DFT results

| compound | space group | case | functional | remark | top zone-centre optical mode [cm-1] | experimental value |
|---|---|---|---|---|---|---|
| TaPd2Ni | P4/mmm, tetragonal | -1.2% biaxial strain in the (001) plane | HSE06 | without LO-TO splitting | 238 | - |
| rhombohedral arsenic | - | - | rVV10 | without LO-TO splitting | 246 | highest zone-centre phonon 257 cm⁻¹ (A1g mode, crystalline As, Raman spectroscopy) |
| fluorite-type cobalt disilicide | Fm-3m, cubic | - | MACE-MPA-0 (machine-learned potential) | without LO-TO splitting | 316 | - |
| Ta2Sn | P6_3/mmc, hexagonal | - | PBEsol | without LO-TO splitting | 221 | - |
| AgHSe | Aem2, orthorhombic | +1% biaxial strain in the (100) plane | r²SCAN+D3(BJ) | without LO-TO splitting | 2352 | - |
| AsPO2F6 | P-1, triclinic | - | SevenNet-l3i5+D3(BJ) (machine-learned potential) | without LO-TO splitting | 1127 | - |
| Rb2AgF3 | Immm, orthorhombic | - | r²SCAN | without LO-TO splitting | 244 | - |
| Mg6ZnS2Se5 | R3m | - | r²SCAN | without LO-TO splitting | 395 | - |
| MnNiPdS6 | P312, trigonal | - | r²SCAN+rVV10 | not the ground state; without LO-TO splitting | 366 | - |
| YAlCO | P6_3mc, hexagonal | - | vdW-DF2 | without LO-TO splitting | 749 | - |
| GaAlP2 | Pmn21 | - | r²SCAN | without LO-TO splitting | 440 | - |
| ScAgCuIn | F-43m, cubic | - | SevenNet-l3i5 (machine-learned potential) | without LO-TO splitting | 173 | - |
| Fe6ZnSi | P4/mmm, tetragonal | - | PET-OMat-S (machine-learned potential) | doubtful: it relaxed to a cell whose proportions differ from the given one's by over 8%; without LO-TO splitting | 341 | - |
| MgZr3N | Pmmm | -3.6% biaxial strain in the (100) plane, other dimensions held | HSE06 | without LO-TO splitting | 683 | - |
| K2PbBr4 | C2/m, monoclinic | - | HSE06 | without LO-TO splitting | 136 | - |
| CaAuAs | P-6m2 | - | optPBE-vdW | without LO-TO splitting | 172 | - |